Task: estimate the PBEsol result for a neutral fluorine vacancy in Rb₂PdF₂Cl₂ (Pmm2) (28-atom cell).
Answer: net spin magnetization integrated over the cell 1 μB and maximum site-projected spin moment 0.478 μB

Task: estimate the rev-vdW-DF2 result for a sheet of TiSnSSe3 (Pm) (1 layer) (remark: doubtful).
Answer: work function 5.9 eV

Task: estimate the HSE06 result for a zinc-for-niobium substitution in β-W-type Nb₃In (1 in 24) (remark: doubtful: it includes the strain energy of another functional's geometry).
Answer: substitutional energy -0.3 eV

Task: estimate the PBEsol result for the Fe₃Ir (0001) surface (R-3m) (3.4 Å film).
Answer: average nearest-neighbor distance 2.317 Å, vertical distance between the film's topmost and bottommost nuclei 2.440 Å and minimum interatomic distance 2.187 Å

Q: What does vdW-DF-cx give for an ultrathin sheet of In₂Te₅(II) (1 layer)?
A: The electron band mass is 0.48 m₀.

Task: estimate the LDA result for the (311) face of damiaoite (PtIn₂) (7.7 Å film) (remark: doubtful: it includes the strain energy of another functional's geometry).
Answer: surface energy σ 1.4 J/m2

Q: What does r2SCAN+D3(BJ) give for a sheet of HfZrTa2Se8 (C2/m) (1 layer)?
A: The average nearest-neighbor distance is 2.610 Å, the thickness d from the bottommost to the topmost atom is 3.281 Å, the lattice parameter a is 3.618 Å and the unit-cell edge length b is 12.60 Å.

Q: What does PBEsol give for ScZrCoSi₂ (C2/m)?
A: The elastic-constant Debye temperature TD is 565.9 K.

Q: What does r2SCAN+D3(BJ) give for a sheet of ZrS2Br2?
A: The IP is 6.4 eV.

Task: estimate the HSE06 result for a neutral gallium vacancy (site 2 of 4) in Ga₄N₃As (Pmn2₁) (32-atom cell).
Answer: density of states within about 0.4 eV of the Fermi energy 0.201 states/eV per atom

Q: What does r2SCAN give for Ga₅Al₂PAs₆ (I-4m2)?
A: The calculated largest energy gap near the Fermi level is 1.341 eV and the calculated occupied-unoccupied gap is 1.341 eV.

Q: What does PBEsol give for an antimony-for-tellurium substitution (next to 4 Cd) in Cd₃Hg₂Se₂Te₃ (Cm) (1 in 9)?
A: The calculated occupied-unoccupied gap is 0.000 eV.

Q: What does r2SCAN give for neutral gold on the copper site in RhAuCu₄ (F-43m) (24-atom cell)?
A: The density of states within about 0.4 eV of the Fermi energy is 0.419 states/eV per atom.

Task: estimate the r2SCAN result for the MgYHgTl (110) surface (F-43m) (10.2 Å film).
Answer: work function 3.9 eV

Q: What does PET-MAD-S 1.6 (machine-learned potential) give for Sn substituting for Po in Hg2PoTe (P4/mmm) (1 in 8)?
A: The substitutional energy is 0.4 eV.

Q: What does PBEsol+DMFT give for NiZrF6 (R-3)?
A: The largest long-lived d-shell local moment in the paramagnetic state is 1.927 μB and the maximum instantaneous local moment of a d shell is 1.946 μB.

Q: What does rVV10 give for P substituting for Se (next to 1 Cr and 2 V) in V3CrSe8 (R-3m) (1 in 16)?
A: The lattice parameter a is 6.764 Å, the cell length c is 18.94 Å, the mean dopant–neighbour distance over the 3 closest atoms is 2.355 Å and the ΔV/V (per-atom volumes) is -0.846 %.

Task: estimate the PBEsol result for a gold-for-silicon substitution in Ba₃SiO₅ (I4/mcm) (1 in 4).
Answer: substitutional energy 10.9 eV

Task: estimate the PBEsol+DMFT result for Au substituting for Pt in HfPtNi4 (F-43m) (1 in 4).
Answer: largest long-lived d-shell local moment in the paramagnetic state 0.143 μB and maximum instantaneous local moment of a d shell 1.024 μB

Q: What does GAM give for Sc₃MnAl₃Si₂ (P31m) (remark: not the ground state)?
A: The density of states within about 0.4 eV of the Fermi energy is 0.578 states/eV per atom, the near-EF spin polarization is -30.90 % and the maximum site-projected spin moment is 3.035 μB.

Q: What does MACE-MPA-0 (machine-learned potential) give for the Cu₇GaSi₂ (100) surface (I4/mmm) (7.9 Å film) (remark: doubtful: the cells may differ in a second way, such as a distortion that only some of them made, so their differences needn't come from the stated change)?
A: The surface energy σ is 1.0 J/m2.

Task: estimate the r2SCAN result for the ZrRuSb (110) surface (F-43m) (19.9 Å film).
Answer: surface energy σ 1.5 J/m2

Q: What does PBEsol give for Mn substituting for Cu (next to 8 Al and 4 Cu) in AgCu2Al4 (I4mm) (1 in 10)?
A: The density of states within about 0.4 eV of the Fermi energy is 0.410 states/eV per atom, the near-EF spin polarization is -5.52 %, the net spin magnetization integrated over the cell is 1.518 μB and the maximum site-projected spin moment is 1.425 μB.

Task: estimate the r2SCAN result for a hafnium-for-titanium substitution in TiRhCu₄ (F-43m) (1 in 4).
Answer: lattice parameter a 6.720 Å, mean dopant–neighbour distance over the 16 closest atoms 2.836 Å and ΔV/V (per-atom volumes) 1.224 %